First-principles data

We ran GGA-PBEsol on a neutral niobium-site vacancy (V$_{Nb}$) (14-fold site) in Nb$_3$Ni$_2$ (space group No. 139) (periodic cell with 25 atoms) and found that its DOS within ~0.4 eV of E$_F$ is 0.980 states/eV per atom.
We ran OFR2 on NbSn2S4Se2 (space group C2/m) and found that its DOS within ~0.4 eV of E$_F$ is 0.308 states/eV per atom.
When Ti3Ru2Rh (space group P4/mmm) is calculated with GGA-PBEsol, the DOS within ~0.4 eV of E$_F$ is 0.734 states/eV per atom.
We ran r2SCAN+rVV10 on a neutral Au vacancy in MnAu2Al (space group P4/mmm) (32-atom cell) (remark: not the ground state) and found that its DOS within ~0.4 eV of E$_F$ is 0.389 states/eV per atom, its degree of spin polarisation around E$_F$ is -24.06 %, its total spin magnetic moment of the cell is 33.92 Bohr magnetons and its largest on-site spin moment is 4.260 Bohr magnetons.
When Li substituting for Au (site 1 of 2) in Au3Ag (space group I4/mmm) (1 in 24) is calculated with r2SCAN+rVV10+SOC, the DOS within ~0.4 eV of E$_F$ is 0.279 states/eV per atom.
We ran GGA-PBEsol on gadolinium at a substitutional site (Gd$_{Ta}$) in alpha-Ta (1 out of 32) and found that its DOS within ~0.4 eV of E$_F$ is 1.275 states/eV per atom, its degree of spin polarisation around E$_F$ is 0.87 %, its total spin magnetic moment of the cell is 7.23 Bohr magnetons and its largest on-site spin moment is 6.974 Bohr magnetons.
When a silver-on-rhodium substitution (Ag$_{Rh}$) in HfRh$_4$Zn$_2$Al (space group No. 123) (1 out of 16) is calculated with GGA-PBEsol, the DOS within ~0.4 eV of E$_F$ is 0.213 states/eV per atom.
We ran optB88-vdW on a zirconium-on-hafnium substitution (Zr$_{Hf}$) (14-fold site) in Hf$_4$O (space group No. 15) (1 out of 24) and found that its DOS within ~0.4 eV of E$_F$ is 0.615 states/eV per atom.
We ran r2SCAN+SOC on a gallium-on-zinc substitution (Ga$_{Zn}$) in Y$_4$Ag$_3$Zn (space group No. 123) (1 out of 4) and found that its DOS within ~0.4 eV of E$_F$ is 0.711 states/eV per atom.
When LaPt$_3$Al$_2$ (space group No. 63) is calculated with r2SCAN+SOC, the DOS within ~0.4 eV of E$_F$ is 0.445 states/eV per atom.
When a silicon-on-arsenic substitution (Si$_{As}$) in In$_3$AlAsSb$_3$ (space group No. 156) (1 out of 4) is calculated with rev-vdW-DF2, the DOS within ~0.4 eV of E$_F$ is 0.164 states/eV per atom.
We ran rev-vdW-DF2 on SrCa2Cu3O6 (space group C2/m) and found that its DOS within ~0.4 eV of E$_F$ is 0.196 states/eV per atom.
When Zn$_8$S$_3$O$_2$SeTe$_2$ (space group No. 25) is calculated with GGA-PBEsol, the DOS within ~0.4 eV of E$_F$ is 0.120 states/eV per atom.
When a neutral gallium-site vacancy (V$_{Ga}$) in AgGaTe$_2$ (space group No. 160) (periodic cell with 28 atoms) is calculated with MVS, the DOS within ~0.4 eV of E$_F$ is 0.342 states/eV per atom.
When a manganese-on-nickel substitution (Mn$_{Ni}$) in Sc$_3$Ru$_2$Ni (space group No. 123) (1 out of 4) is calculated with HISS, the DOS within ~0.4 eV of E$_F$ is 0.362 states/eV per atom, the degree of spin polarisation around E$_F$ is -3.99 %, the total spin magnetic moment of the cell is 3.827 Bohr magnetons and the largest on-site spin moment is 4.232 Bohr magnetons.
When Hf$_3$TaRu$_2$ (space group No. 123) is calculated with r2SCAN-L, the DOS within ~0.4 eV of E$_F$ is 0.633 states/eV per atom.
When Ti$_3$Ir$_2$Zn$_3$ (space group No. 189) is calculated with r2SCAN+SOC, the DOS within ~0.4 eV of E$_F$ is 0.576 states/eV per atom.
We ran DFT-LDA on a cadmium-on-iridium substitution (Cd$_{Ir}$) in rutile-type IrO$_2$ (1 out of 8) and found that its DOS within ~0.4 eV of E$_F$ is 0.531 states/eV per atom.
When Zr$_5$P$_2$S$_4$ (space group No. 166) is calculated with HSE06+D3(BJ), the DOS within ~0.4 eV of E$_F$ is 0.273 states/eV per atom.
When Ta substituting for Sc in rock-salt ScSe (space group Fm-3m) (1 in 16) is calculated with GGA-PBEsol, the DOS within ~0.4 eV of E$_F$ is 0.616 states/eV per atom.
When Cs$_2$TaBr$_6$ (space group No. 225) is calculated with rMS-RPBEl, the DOS within ~0.4 eV of E$_F$ is 0.815 states/eV per atom.
When an aluminum-on-magnesium substitution (Al$_{Mg}$) (site 2 of 3) in Ba$_2$Mg$_3$Si$_4$ (space group No. 12) (8.33% Al doping) is calculated with WC, the DOS within ~0.4 eV of E$_F$ is 0.307 states/eV per atom.
We ran GGA-PBEsol on NiPd$_7$Cu$_2$ (space group No. 38) and found that its DOS within ~0.4 eV of E$_F$ is 1.290 states/eV per atom, its degree of spin polarisation around E$_F$ is -24.77 %, its VRH shear modulus G is 61.53 GPa, its aggregate Young's modulus Y (VRH) is 167.1 GPa, its maximum zone-centre phonon frequency ω$_{max}$ of the modelled cell is 236.7 1/cm and its largest on-site spin moment is 0.881 Bohr magnetons.
When a gold-on-platinum substitution (Au$_{Pt}$) in TiTaPtAl$_3$ (space group No. 38) (1 out of 6) is calculated with BEEF-vdW, the DOS within ~0.4 eV of E$_F$ is 0.467 states/eV per atom.
When a gallium-on-silicon substitution (Ga$_{Si}$) (6-fold site) in Pt$_2$Si$_3$ (space group No. 194) (1 out of 24) is calculated with AM05, the DOS within ~0.4 eV of E$_F$ is 0.292 states/eV per atom.
When a gallium-on-tantalum substitution (Ga$_{Ta}$) in θ-TaN (1 out of 18) is calculated with r²SCAN, the DOS within ~0.4 eV of E$_F$ is 0.228 states/eV per atom.
When an yttrium-on-hafnium substitution (Y$_{Hf}$) in Mg$_2$HfZrRh$_4$ (space group No. 123) (1 out of 4) is calculated with r2SCAN+rVV10, the DOS within ~0.4 eV of E$_F$ is 0.249 states/eV per atom.
When TiMoN (space group P4/nmm) is calculated with r²SCAN, the DOS within ~0.4 eV of E$_F$ is 0.536 states/eV per atom.
When a tin-on-gallium substitution (Sn$_{Ga}$) (10-fold site) in Sc$_3$Cu$_2$Ga$_3$ (space group No. 63) (1 out of 18) is calculated with r2SCAN+SOC, the DOS within ~0.4 eV of E$_F$ is 0.557 states/eV per atom.
We ran GGA-PBEsol on a boron-on-carbon substitution (B$_{C}$) in Hf$_4$GeC$_2$P (space group No. 187) (1 out of 8) and found that its DOS within ~0.4 eV of E$_F$ is 0.322 states/eV per atom.
When neutral antisite tungsten on the molybdenum sublattice (W$_{Mo}$) (6-fold site) in ordered W$_{2.5}$Mo$_{2.5}$Ge$_3$ (space group No. 1) (periodic cell with 32 atoms) is calculated with r2SCAN+SOC, the DOS within ~0.4 eV of E$_F$ is 0.604 states/eV per atom.
When a neutral Ni vacancy (site 2 of 3) in VNi7 (space group P-6m2) (24-atom cell) is calculated with optB88-vdW, the DOS within ~0.4 eV of E$_F$ is 1.532 states/eV per atom.